Ru3ZnSn2 (P4/mmm), pressure: 9 GPa by DFT-PBEsol → cell volume per atom 14.6 Å^3/atom
Ag3LaGa2O6 (C2/m) by DFT-r2SCAN (remark: doubtful) → mh* (harmonic average over directions) 1.486 m_e
SnO (Pmn21), +1.8% shear strain between [001] and [010] by TASK (remark: doubtful: the differences between the cells may be largely numerical noise or rounding) → CBM effective mass 0.38 m_e
Nb2TiN3 (Immm), -3% biaxial strain in the (100) plane by DFT-PBEsol → DOS near EF (about ±0.2 eV) 0.439 states/eV per atom, energy difference ΔE with respect to the unstrained lattice 36.53 meV per atom, average of the two in-plane principal stresses (tension taken as positive) -19.75 GPa
Pb3GeSe4 (R-3m), constrained to the Pb3SnSe4 lattice by DFT-HSE06 → computed Eg^dir 0.786 eV
Ni2Cu7 (P-31m) by SevenNet-l3i5 (machine-learned potential) → cell volume per atom 11.5 Å^3/atom
AuCuIn2Bi4 (P3m1) by DFT-r2SCAN → cell volume per atom 27.5 Å^3/atom
CeLi2In (P4/mmm) by MS0 (remark: doubtful: the differences between the cells may be largely numerical noise or rounding) → DOS near EF (about ±0.2 eV) 1.146 states/eV per atom, average Fermi velocity 2.562 10⁵ m/s